At the r2SCAN level, Sc2GeSe (space group R-3m) shows an average QTAIM charge of Sc of 1.63 e, an average QTAIM charge of Ge of -1.85 e and an average QTAIM charge of Se of -1.41 e.
At the r2SCAN+U level, CoPuO4 (space group #65) shows an energy above the ground-state hull of 163 meV atom⁻¹ and a theoretical density of 8.35 g cm⁻³.